Al4N3P [Cm, monoclinic], +0.75% [010]/[100] shear strain
functional: DFT-PBEsol
E_strain: 0.183 meV/atom
shearing stress (τ): 0.620 GPa

Mg4SSe2Te [P-4m2], -0.8% uniaxial strain along [110]
functional: DFT (r2SCAN)
E_strain: 0.158 meV/atom
axial stress under uniaxial loading (tensile positive): -0.233 GPa

Zn5NiO6 [C2/m], +3% shear strain between [100] and [010]
functional: rigid-ion Morse (force field)
E_strain: 2.959 meV/atom
shearing stress (τ): 3.481 GPa

WMo2 [P-1], +1.5% biaxial strain in the (010) plane
functional: EAM (force field)
E_strain: 10.52 meV/atom
average in-plane stress (tensile positive): 6.987 GPa

As2SSe2 [R-3m, rhombohedral], under biaxial strain of -2.25% in the (0001) plane
functional: DFT (LDA)
E_strain: 9.615 meV/atom
average in-plane stress (tensile positive): -3.365 GPa

Ca2V2O7 (calcium pyrovanadate) [P-1, triclinic], under biaxial strain of +1% in the (001) plane
functional: SevenNet-l3i5 (machine-learned potential)
E_strain: 1.229 meV/atom
average in-plane stress (tensile positive): 1.411 GPa

chalcopyrite copper gallium telluride, uniaxial strain ε = +3% along [110]
functional: MACE-MPA-0+D3(BJ) (machine-learned potential)
E_strain: 4.736 meV/atom
axial stress under uniaxial loading (tensile positive): 1.847 GPa

wurtzite cadmium(II) sulfide, uniaxial strain ε = -0.75% along [1-100]
functional: DFT (LDA)
E_strain: 0.209 meV/atom
axial stress under uniaxial loading (tensile positive): -0.368 GPa

OSb2Sr4 [I4mm, tetragonal], under biaxial strain of -1.2% in the (001) plane
functional: DFT (r2SCAN)
E_strain: 2.675 meV/atom
average in-plane stress (tensile positive): -1.183 GPa

BrTeY [Pmmn, orthorhombic], (001)-plane biaxial strain: +2%, cell clamped out of plane
functional: r²SCAN+rVV10
E_strain: 7.592 meV/atom
average in-plane stress (tensile positive): 1.692 GPa

Ge3Si7 [Imm2], +1% uniaxial strain along [010]
functional: DFT (r2SCAN)
E_strain: 1.055 meV/atom
axial stress under uniaxial loading (tensile positive): 1.613 GPa

Hf2GeN4 [I-42d], -2.4% uniaxial strain along [001]
functional: DFT (LDA)
E_strain: 6.390 meV/atom
axial stress under uniaxial loading (tensile positive): -6.933 GPa

GeRu2SiY [I4mm, tetragonal], under biaxial strain of +2% in the (001) plane
functional: r²SCAN+SOC
E_strain: 12.42 meV/atom
average in-plane stress (tensile positive): 5.743 GPa

BiO2Y2 [I4/mmm, tetragonal], uniaxial strain ε = +1.5% along [100]
functional: HISS
remark: doubtful
E_strain: 0.595 meV/atom

InLaTe2 [R3m, rhombohedral], uniaxial strain ε = +2% along [11-20]
functional: vdW-DF
E_strain: 1.590 meV/atom
axial stress under uniaxial loading (tensile positive): 0.601 GPa

Ag2Cl6NaSc [R3, rhombohedral], under biaxial strain of +0.75% in the (0001) plane
functional: DFT (r2SCAN)
E_strain: 0.390 meV/atom
average in-plane stress (tensile positive): 0.351 GPa

TlPF6 (thallium(I) hexafluorophosphate) [R-3m, rhombohedral], under biaxial strain of +0.8% in the (0001) plane
functional: PET-OMat-S (machine-learned potential)
E_strain: 0.174 meV/atom
average in-plane stress (tensile positive): 0.213 GPa

TeS2 (tellurium disulfide) [R-3m, rhombohedral], under biaxial strain of -3% in the (0001) plane
functional: rVV10
E_strain: 15.44 meV/atom
average in-plane stress (tensile positive): -3.370 GPa

ScAlN2 [R-3m], -1.6% uniaxial strain along [11-20]
functional: DFT-PBEsol
E_strain: 3.379 meV/atom
axial stress under uniaxial loading (tensile positive): -6.879 GPa

PtRuSc2 [P4/mmm, tetragonal], under biaxial strain of +3% in the (100) plane
functional: SOGGA
E_strain: 27.06 meV/atom
average in-plane stress (tensile positive): 8.658 GPa

Ag2HgGeS2Te2 [C2], -4.5% uniaxial strain along [010], other dimensions held
functional: DFT-PBEsol
E_strain: 9.123 meV/atom
axial stress under uniaxial loading (tensile positive): -2.421 GPa

ordered In0.5Al0.5N [R3m, rhombohedral], under biaxial strain of +3% in the (10-10) plane
functional: DFT (r2SCAN)
E_strain: 22.82 meV/atom
average in-plane stress (tensile positive): 9.281 GPa

YPdP [P63/mmc], +3% biaxial strain in the (0001) plane
functional: DFT (LDA)
E_strain: 26.23 meV/atom
average in-plane stress (tensile positive): 7.840 GPa

AsCdSbSn [R3m, rhombohedral], uniaxial strain ε = +4.5% along [0001]
functional: PET-OMat-S (machine-learned potential)
E_strain: 9.950 meV/atom
axial stress under uniaxial loading (tensile positive): 1.991 GPa